First-principles data

crystal & symmetry & system & theory & result \\
\hline
Zn4S2SeTe & P3m1 & - & DD-PBE0 & calculated maximum bandgap in the neighbourhood of the Fermi energy 1.344 eV; calculated energy gap between occupied and unoccupied states 1.344 eV \\
Si2GeSn & Ama2 & (100) surface, 6.0 Å film, hydrogen-capped & DFT-r2SCAN & calculated Eg (direct) 1.539 eV \\
Hf2Mo3Cr & R-3m & neutral missing molybdenum atom, 24-atom cell & DFT-r2SCAN & avg. 1NN radial relaxation around the defect (+ outward, − inward) -0.089 Å; max. displacement of host atoms 0.134 Å \\
IrCoNi4Al6 & I4mm & neutral nickel-on-aluminum antisite (next to 6 Al, 2 Co, 2 Ir and 4 Ni), 24-atom cell, from the pure elements & MACE-MPA-0 (machine-learned potential) & formation energy E_f 1.25 eV \\